Calculated properties

Formula & Symmetry & System & Theory & Remark & Distance between the Al-Al neighbours that the load stretches most (at 5% tensile strain) [Å] & Distance between the Al-Al neighbours that the load stretches most (at 7.5% tensile strain) [Å] & Distance between the Al-Al neighbours that the load stretches most (at 10% tensile strain) [Å] & Distance between the Al-Al neighbours that the load stretches most (at 12.5% tensile strain) [Å] \\
\hline
CuAl$_2$ & I4/mcm & C16 structure, in tension along [110], other stresses relaxed & DFT-r2SCAN & past the first instability in r2SCAN & 2.914 & 2.956 & 3.005 & 3.064 \\